Calculated properties

r2SCAN run on zincblende SiGe, missing germanium atom adjacent to an interstitial fluorine atom, ordered alloy, total magnetic moment 0 μB for q = +1 and 1 μB for q = 0 (remark: the same atoms are lower as another defect; one charge is never the lowest (negative U); one charge would lose its carrier to a band; from an extrapolated curve; such barriers missed their lab check, and real ones can be far lower) finished: classical barrier to electron trapping by the defect in charge state +1, from configuration-coordinate curves = 1.18 eV
r2SCAN run on alpha-Al2O3 [R-3c], interstitial cobalt atom, N↑ − N↓ equivalent to 2 μB at q = +3 and 3 μB at q = +2, higher-lying local minimum at q = +3 (remark: a lower electronic state was found; such barriers missed their lab check, and real ones can be far lower) finished: ΔEb for hole capture, q = +2 (classical, from potential energy curves along the configuration coordinate) = 0.07 eV, Marcus-theory energy barrier to hole capture, initial charge +2 = 0.08 eV
HSE06 run on wurtzite GaN [P63mc], Ga on N's site, net spin 2 μB at charge +2 and 3 μB at charge +1 (remark: the carrier changes its orbital on the way; such barriers missed their lab check, and real ones can be far lower) finished: classical barrier to electron trapping by the defect in charge state +2, from configuration-coordinate curves = 0.53 eV, nonradiative electron capture barrier in the Marcus approximation, charge state +2 before capture = 0.60 eV, Marcus-theory energy barrier to hole capture, initial charge +1 = 0.09 eV
r2SCAN run on α-quartz SiO2 [P3_221], interstitial iridium atom, N↑ − N↓ equivalent to 2 μB at q = +1 and 1 μB at q = 0, higher-lying local minimum at q = +1 (remark: such barriers missed their lab check, and real ones can be far lower) finished: classical barrier to electron trapping by the defect in charge state +1, from configuration-coordinate curves = 1.46 eV, nonradiative electron capture barrier in the Marcus approximation, charge state +1 before capture = 0.46 eV, ΔEb for hole capture, q = 0 (classical, from potential energy curves along the configuration coordinate) = 0.90 eV, Marcus-theory energy barrier to hole capture, initial charge 0 = 0.21 eV
HSE06 run on monoclinic HfO2 [P2_1/c], molybdenum substituting for hafnium, M_tot = 0 μ_B at q = +2, M_tot = 1 μ_B at q = +1 (remark: the host also self-traps holes; such barriers missed their lab check, and real ones can be far lower) finished: ΔEb for hole capture, q = +1 (classical, from potential energy curves along the configuration coordinate) = 0.35 eV, Marcus-theory energy barrier to hole capture, initial charge +1 = 0.27 eV
r2SCAN run on Si, substitutional manganese dopant, M_tot = 2 μ_B at q = +1, M_tot = 3 μ_B at q = 0 (remark: may be a broken-symmetry spin state; from an extrapolated curve; such barriers missed their lab check, and real ones can be far lower) finished: ΔEb for hole capture, q = 0 (classical, from potential energy curves along the configuration coordinate) = 0.01 eV
HSE06 run on Ge, vacancy adjacent to an interstitial hydrogen atom, M_tot = 0 μ_B at q = -1, M_tot = 1 μ_B at q = -2 (remark: the spin is unsure; from an extrapolated curve; such barriers missed their lab check, and real ones can be far lower) finished: classical barrier to electron trapping by the defect in charge state -1, from configuration-coordinate curves = 0.21 eV
DD-r2SCAN run on β-Si3N4 [P6_3/m], nitrogen self-interstitial, N↑ − N↓ equivalent to 1 μB at q = -2 and 0 μB at q = -3, higher-lying local minimum at q = -2 (remark: one charge is never the lowest (negative U); an unsure charge correction; from an extrapolated curve; such barriers missed their lab check, and real ones can be far lower) finished: ΔEb for hole capture, q = -3 (classical, from potential energy curves along the configuration coordinate) = 0.88 eV
HSE06 run on monoclinic ZnGaInO4 [P2/m], phosphorus substituting for oxygen, cation-ordered structure, O site coordinated by 2 Ga + 2 Zn, average distance 2.03 Å, total magnetic moment 0 μB for q = +1 and 1 μB for q = 0, metastable configuration for q = +1 (remark: one charge is never the lowest (negative U); one vibration describes it poorly; such barriers missed their lab check, and real ones can be far lower) finished: classical barrier to electron trapping by the defect in charge state +1, from configuration-coordinate curves = 0.47 eV
r2SCAN run on GaP, oxygen substituting for phosphorus adjacent to zinc substituting for gallium, M_tot = 0 μ_B at q = 0, M_tot = 1 μ_B at q = -1 (remark: one charge is never the lowest (negative U); one vibration describes it poorly; from an extrapolated curve; such barriers missed their lab check, and real ones can be far lower) finished: classical barrier to electron trapping by the defect in charge state 0, from configuration-coordinate curves = 0.08 eV
DD-r2SCAN run on HfZrO4 [Pc], vacancy of Zr, net spin 0 μB at charge -2 and 1 μB at charge -3, in a metastable form at charge -2 (remark: a lower electronic state was found; one charge is never the lowest (negative U); from an extrapolated curve; such barriers missed their lab check, and real ones can be far lower) finished: classical barrier to electron trapping by the defect in charge state -2, from configuration-coordinate curves = 0.00 eV, nonradiative electron capture barrier in the Marcus approximation, charge state -2 before capture = 0.07 eV
r2SCAN run on β-Ga2O3 [C2/m], mercury substituting for gallium, gallium site having 6 oxygen neighbours, mean distance 2.00 Å, excess of spin-up over spin-down worth 1 μB at charge 0 and 0 μB at charge -1 (remark: the host also self-traps holes; from an extrapolated curve; such barriers missed their lab check, and real ones can be far lower) finished: ΔEb for hole capture, q = -1 (classical, from potential energy curves along the configuration coordinate) = 0.03 eV
DD-r2SCAN run on 4H-SiC [P6_3mc], niobium substituting for silicon, Si(k) site, total magnetization 0 μ_B (q = +1) and 1 μ_B (q = 0) (remark: from an extrapolated curve; such barriers missed their lab check, and real ones can be far lower) finished: classical barrier to electron trapping by the defect in charge state +1, from configuration-coordinate curves = 0.83 eV
HSE06 run on zinc-blende GaAs [F-43m], interstitial Ir, net spin 1 μB at charge 0 and 0 μB at charge -1 (remark: the carrier changes its orbital on the way; such barriers missed their lab check, and real ones can be far lower) finished: classical barrier to electron trapping by the defect in charge state 0, from configuration-coordinate curves = 0.00 eV, nonradiative electron capture barrier in the Marcus approximation, charge state 0 before capture = 0.00 eV
r2SCAN run on hafnon (HfSiO4), missing oxygen atom, M_tot = 1 μ_B at q = -1, M_tot = 0 μ_B at q = -2 (remark: one charge is never the lowest (negative U); the spin is unsure; a lower electronic state was found; such barriers missed their lab check, and real ones can be far lower) finished: classical barrier to electron trapping by the defect in charge state -1, from configuration-coordinate curves = 0.05 eV, nonradiative electron capture barrier in the Marcus approximation, charge state -1 before capture = 0.05 eV
HISS run on bixbyite In2O3, sulfur substituting for oxygen, M_tot = 0 μ_B at q = +2, M_tot = 1 μ_B at q = +1 (remark: a lower electronic state was found; one charge is never the lowest (negative U); such barriers missed their lab check, and real ones can be far lower) finished: classical barrier to electron trapping by the defect in charge state +2, from configuration-coordinate curves = 0.33 eV